First-principles data

We ran r2SCAN+rVV10 on the (01-12) face of In3AsS3 in #160 and found that its surface formation energy is 0.32 J/m2.
When the (101) surface of Sr2In2SnS7 in P21/m is calculated with r2SCAN+rVV10 (remark: may be polar), the surface formation energy is 0.72 J/m2.
We ran r2SCAN+rVV10 on the (011) face of K3SbO4 in #13 and found that its surface formation energy is 0.47 J/m2.
When the (001) surface of GdMgSn in I4/mmm is calculated with r²SCAN, the surface formation energy is 0.77 J/m2.
When the (311) face of magnesium rhodium sulfide (MgRh2S4) in #227 is calculated with r²SCAN, the surface formation energy is 1.09 J/m2.
When the (110) face of lithium rhenium oxide (Li5ReO5) in #12 is calculated with r²SCAN, the surface formation energy is 0.91 J/m2.
When the (100) surface of L12 PdCu3 in Pm-3m is calculated with r²SCAN, the surface formation energy is 1.75 J/m2.
When the (110) face of Hf-Pd compound Hf2Pd in #140 is calculated with r²SCAN, the surface formation energy is 2.02 J/m2.
We ran r²SCAN on the (111) face of Ru-Cu-Al compound RuCu2Al7 in #128 and found that its surface formation energy is 1.50 J/m2.
We ran r²SCAN on the (101) face of Co2GeAs in #14 (non-spin-polarized) and found that its surface formation energy is 1.73 J/m2.
We ran r²SCAN on the (102) face of InCuSiTe4 in #82 and found that its surface formation energy is 0.41 J/m2.
When the (10-10) face of cesium auride oxide in #194 is calculated with r²SCAN, the surface formation energy is 0.10 J/m2.
We ran r2SCAN+U on the (001) surface of K2WO4 in C2/m and found that its surface formation energy is 0.26 J/m2.
When the (121) surface of SrZrO3 in Pnma is calculated with r2SCAN+rVV10, the surface formation energy is 1.52 J/m2.
We ran r²SCAN on the (110) face of Sc3BO6 in #36 and found that its surface formation energy is 1.40 J/m2.
We ran r²SCAN on the (21-31) face of La-Zn-Al compound La2Zn3Al6 in #189 and found that its surface formation energy is 1.29 J/m2.
When the (21-34) face of yttrium molybdenum oxide (Y3MoO6) in #148 is calculated with r2SCAN+U, the surface formation energy is 1.41 J/m2.
When the (130) face of Ti4GeN2 in #63 is calculated with GGA-PBEsol, the surface formation energy is 1.73 J/m2.
When the (201) face of barium copper arsenide (BaCu3As2) in #12 is calculated with r²SCAN, the surface formation energy is 0.70 J/m2.
When the (221) face of ordered W0.25Mo0.75 in #225 is calculated with r²SCAN, the surface formation energy is 3.34 J/m2.
We ran r2SCAN+D4 on the (0001) face of GeCl in #166 and found that its surface formation energy is 0.07 J/m2.
We ran r²SCAN on the (10-11) face of niobium gallium carbide MAX phase and found that its surface formation energy is 2.25 J/m2.
We ran r²SCAN on the (101) face of Nd-Rh-Cu compound NdRhCu in #74 (remark: perhaps lowered by a distortion) and found that its surface formation energy is 1.36 J/m2.
When the (0001) surface of Pr3Co13B2 in P6/mmm is calculated with r²SCAN, the surface formation energy is 1.89 J/m2.
We ran r2SCAN+rVV10 on the (0001) face of Bi2SiSe4 in #160 and found that its surface formation energy is 0.16 J/m2.
We ran r2SCAN+rVV10 on the (02-21) face of copper antimonide (CuSb3) in #166 and found that its surface formation energy is 0.52 J/m2.
When the (310) face of B2 AlSc is calculated with r2SCAN+rVV10, the surface formation energy is 1.71 J/m2.
When the (101) face of tin selenide (SnSe3) in #11 is calculated with r2SCAN+rVV10, the surface formation energy is 0.24 J/m2.
We ran r2SCAN+rVV10 on the (100) face of SbNS2F6 in #12 and found that its surface formation energy is 0.17 J/m2.
When the (111) face of CdCu2SiTe2Se2 in #42 is calculated with r2SCAN+rVV10, the surface formation energy is 0.52 J/m2.
We ran r²SCAN on the (105) face of ordered K0.8Na0.2NbO3 in #6 and found that its surface formation energy is 0.80 J/m2.
We ran r²SCAN on the (101) surface of MgZnPtO4 in Imma and found that its surface formation energy is 1.38 J/m2.